crystal, case, method, remark, result
a 5-atom Ir cluster on α-cristobalite SiO2(101) with 4.9 Si-CH3 per nm², unreacted with the surface, rev-vdW-DF2, the same calculation in r2SCAN+rVV10 missed its lab check; rests on an intact structure that is metastable against reacting with the surface; the flat form isn't level, energy of the heaped or upright form less the flat-lying form -0.81 eV
N on O's site in amorphous InGaZnO4 (cooled at 3 K/ps), "mean over 5 sites with 2 In + 1 Ga + 1 Zn around the defect's anion, Fermi level at the conduction band minimum, against ½N2 and ½O2", HSE, "a learned potential made the glass; not checked against measurements, and a related check on crystals missed", energy required to form the defect in charge state -1 3.66 eV